First-principles data

*CH3 → *CH2 + *H over W(110) by harmonic transition-state theory on r2SCAN+rVV10//rev-vdW-DF2 (remark: the same calculation in rev-vdW-DF2 missed its lab check on barriers) => log10 of the forward rate constant in s⁻¹ (200 °C) 8.0, log10 of the forward rate constant in s⁻¹ (300 °C) 8.9, log10 of the forward rate constant in s⁻¹ (400 °C) 9.6, log10 of the backward rate constant in s⁻¹ (300 °C, per site at unit coverages) 3.4
dissociation of adsorbed Ni(CO)4 into adsorbed Ni(CO)3 and CO on the Si-terminated NiSi2(111) surface by harmonic transition-state theory on optB88-vdW//rev-vdW-DF2 (remark: the same calculation in rev-vdW-DF2 missed its lab check on barriers) => log10 of the forward rate constant in s⁻¹ (200 °C) 6.7, log10 of the forward rate constant in s⁻¹ (300 °C) 7.5, log10 of the forward rate constant in s⁻¹ (400 °C) 8.1, log10 of the backward rate constant in s⁻¹ (300 °C, per site at unit coverages) 6.4, log10 of the reaction probability per collision from the gas (300 °C) -4.6
surface step H2O* + I* → HI* + OH* on the Al/Co-terminated (110) face of CoAl by harmonic transition-state theory on rev-vdW-DF2 (remark: this method missed its lab check on barriers) => log10 of the forward rate constant in s⁻¹ (200 °C, per site at unit coverages) -1.4, log10 of the forward rate constant in s⁻¹ (300 °C, per site at unit coverages) 0.9, log10 of the forward rate constant in s⁻¹ (400 °C, per site at unit coverages) 2.5, log10 of the backward rate constant in s⁻¹ (300 °C, per site at unit coverages) 10.4
reaction C2* → 2 C* on Si-terminated hexagonal MoSi2(10-11) by harmonic transition-state theory on r2SCAN+rVV10//rev-vdW-DF2 (remark: the same calculation in rev-vdW-DF2 missed its lab check on barriers; the surface itself rearranges; a lower path, on which other bonds change too, may exist) => log10 of the forward rate constant in s⁻¹ (200 °C) -9.9, log10 of the forward rate constant in s⁻¹ (300 °C) -5.8, log10 of the forward rate constant in s⁻¹ (400 °C) -2.9, log10 of the backward rate constant in s⁻¹ (300 °C, per site at unit coverages) -12.7
CHNH2* ⟶ CHNH* + H* dissociation on the mixed Ru/Si-terminated (110) facet of RuSi (CsCl type) by harmonic transition-state theory on RPBE//rev-vdW-DF2 => log10 of the forward rate constant in s⁻¹ (200 °C) 2.2, log10 of the forward rate constant in s⁻¹ (300 °C) 4.1, log10 of the forward rate constant in s⁻¹ (400 °C) 5.4, log10 of the backward rate constant in s⁻¹ (300 °C, per site at unit coverages) 6.0
CH3N(C)CH2* + O* -> CH3N(C)CH* + OH* on Ni (111) by harmonic transition-state theory on rev-vdW-DF2 (remark: this method missed its lab check on barriers) => log10 of the forward rate constant in s⁻¹ (200 °C, per site at unit coverages) 0.5, log10 of the forward rate constant in s⁻¹ (300 °C, per site at unit coverages) 2.8, log10 of the forward rate constant in s⁻¹ (400 °C, per site at unit coverages) 4.4, log10 of the backward rate constant in s⁻¹ (300 °C, per site at unit coverages) 4.4
surface reaction SiH2CH2CHCH2(a) → CH2CHCH2(a) + SiH2(a) over Si-terminated PtSi(011) (axes b < a < c) by harmonic transition-state theory on rev-vdW-DF2 (remark: this method missed its lab check on barriers) => log10 of the forward rate constant in s⁻¹ (200 °C) 5.7, log10 of the forward rate constant in s⁻¹ (300 °C) 7.2, log10 of the forward rate constant in s⁻¹ (400 °C) 8.2, log10 of the backward rate constant in s⁻¹ (300 °C, per site at unit coverages) 8.0
reaction AlH3(N(CH3)3)* → AlH3* + N(CH3)3* on Al-terminated θ-CuAl2(001) precovered with 21.9 Cu per nm², surface cell area 1.46 nm² by harmonic transition-state theory on optB88-vdW//rev-vdW-DF2 (remark: the same calculation in rev-vdW-DF2 missed its lab check on clean surfaces' barriers; the surface itself rearranges; the layer rearranges into a lower form than its reference; an adsorbed state may be short-lived; it may split as it lands; the layer has a lower arrangement that the search missed; the barrier may be far too high, as the path may not begin at the reactant's lowest pose; counts from the reactant's rearranged layer; the top may be too high, as its layer is in a higher form than the reactant's; the layer is metastable; may be too fast, as any rise to the separated fragments isn't counted) => log10 of the forward rate constant in s⁻¹ (200 °C) -0.8, log10 of the forward rate constant in s⁻¹ (300 °C) 1.8, log10 of the forward rate constant in s⁻¹ (400 °C) 3.7
the reaction TiCpCl3* + Al(CH3)2* → TiCpCl2* + Al(CH3)2Cl* on Al-terminated γ-TiAl(110) by harmonic transition-state theory on r2SCAN+rVV10//rev-vdW-DF2 (remark: the same calculation in rev-vdW-DF2 missed its lab check on barriers; the energy of spin polarization is rev-vdW-DF2's; only an estimate, as no saddle converged; the slab's lower magnetic state isn't used) => log10 of the forward rate constant in s⁻¹ (200 °C, per site at unit coverages) 11.5, log10 of the forward rate constant in s⁻¹ (300 °C, per site at unit coverages) 11.4, log10 of the forward rate constant in s⁻¹ (400 °C, per site at unit coverages) 11.3, log10 of the backward rate constant in s⁻¹ (300 °C, per site at unit coverages) 1.3
elementary step HF(ads) + O(ads) → OH(ads) + F(ads) on Rh(211) by harmonic transition-state theory on optB88-vdW//rev-vdW-DF2 (remark: the same calculation in rev-vdW-DF2 missed its lab check on barriers; a lower minimum lies just before the saddle) => log10 of the forward rate constant in s⁻¹ (200 °C, per site at unit coverages) 12.6, log10 of the forward rate constant in s⁻¹ (300 °C, per site at unit coverages) 12.3, log10 of the forward rate constant in s⁻¹ (400 °C, per site at unit coverages) 12.1
the reaction Mo(PF2)(PF3)3* → Mo(PF3)3* + PF2* on Mo(110) by harmonic transition-state theory on RPBE//rev-vdW-DF2 => log10 of the forward rate constant in s⁻¹ (200 °C) 4.8, log10 of the forward rate constant in s⁻¹ (300 °C) 6.2, log10 of the forward rate constant in s⁻¹ (400 °C) 7.2, log10 of the backward rate constant in s⁻¹ (300 °C, per site at unit coverages) 1.7
decomposition of surface-bound CH to surface-bound carbon and hydrogen atoms on aluminum/nickel-terminated NiAl(110) by harmonic transition-state theory on RPBE//rev-vdW-DF2 => log10 of the forward rate constant in s⁻¹ (200 °C) 0.9, log10 of the forward rate constant in s⁻¹ (300 °C) 3.1, log10 of the forward rate constant in s⁻¹ (400 °C) 4.6, log10 of the backward rate constant in s⁻¹ (300 °C, per site at unit coverages) 5.8
Hf(NH)Cl4* fragmentation step giving HfCl4* + NH* on a HfN(100) slab with an Hf/N mixed termination by harmonic transition-state theory on r2SCAN+rVV10//rev-vdW-DF2 (remark: the same calculation in rev-vdW-DF2 missed its lab check on barriers; the program warned about an electronic state; the barrier may be too low, as DFT didn't follow the whole path) => log10 of the forward rate constant in s⁻¹ (200 °C) -10.1, log10 of the forward rate constant in s⁻¹ (300 °C) -6.1, log10 of the forward rate constant in s⁻¹ (400 °C) -3.4, log10 of the backward rate constant in s⁻¹ (300 °C, per site at unit coverages) 3.0
the reaction TiBr* → Ti* + Br* on Si-terminated C49-TiSi2(021) (axes a < c < b) by harmonic transition-state theory on rev-vdW-DF2 (remark: this method missed its lab check on barriers; the surface itself rearranges) => log10 of the forward rate constant in s⁻¹ (200 °C) 1.2, log10 of the forward rate constant in s⁻¹ (300 °C) 3.1, log10 of the forward rate constant in s⁻¹ (400 °C) 4.5, log10 of the backward rate constant in s⁻¹ (300 °C, per site at unit coverages) 9.0
CCCH2O* + O* -> CCCHO* + OH* on Cu (111) by harmonic transition-state theory on RPBE//rev-vdW-DF2 => log10 of the forward rate constant in s⁻¹ (200 °C, per site at unit coverages) 5.5, log10 of the forward rate constant in s⁻¹ (300 °C, per site at unit coverages) 6.8, log10 of the forward rate constant in s⁻¹ (400 °C, per site at unit coverages) 7.7, log10 of the backward rate constant in s⁻¹ (300 °C, per site at unit coverages) 0.9
surface step TaF5* + SiCl3* → TaF4* + SiCl3F* on the silicon-terminated (10-12) face of TaSi2 by harmonic transition-state theory on optB88-vdW//rev-vdW-DF2 (remark: the same calculation in rev-vdW-DF2 missed its lab check on barriers; further bonds break past the saddle) => log10 of the forward rate constant in s⁻¹ (200 °C, per site at unit coverages) 2.1, log10 of the forward rate constant in s⁻¹ (300 °C, per site at unit coverages) 3.8, log10 of the forward rate constant in s⁻¹ (400 °C, per site at unit coverages) 5.0, log10 of the backward rate constant in s⁻¹ (300 °C, per site at unit coverages) 5.2